Calculated properties

wurtzite CdTe (space group P63mc), temperature: 900, bands: hse06, carriers: electrons, doping: 19; strained cells' stresses (r²SCAN); P-wave modulus M as provided to AMSET: 58 GPa
Hf3Te2Se4 (space group P31m), temperature: 300, carriers: electrons, doping: 19; strained cells' stresses (r²SCAN+rVV10); P-wave modulus M as provided to AMSET: 61 GPa
AlPTe4 (space group P-42c), temperature: 900, bands: hse06, carriers: electrons, doping: 19; strained cells' stresses (r²SCAN+rVV10); P-wave modulus M as provided to AMSET: 29 GPa
In2Se3 (space group P21), temperature: 600, bands: hse06, carriers: electrons, doping: 19; strained cells' stresses (r²SCAN+rVV10); P-wave modulus M as provided to AMSET: 54 GPa
NaAlSn5 (space group P1), temperature: 900, bands: hse06, carriers: holes, doping: 19; strained cells' stresses (r²SCAN+rVV10); P-wave modulus M as provided to AMSET: 72 GPa
BaMgCdSb2 (space group Pnma), temperature: 600, bands: hse06, carriers: electrons, doping: 19; strained cells' stresses (r²SCAN); P-wave modulus M as provided to AMSET: 64 GPa
CaGa2O4 (space group P2_1/m), temperature: 300, carriers: electrons, doping: 19; DFT (r2SCAN); P-wave modulus M as provided to AMSET: 230 GPa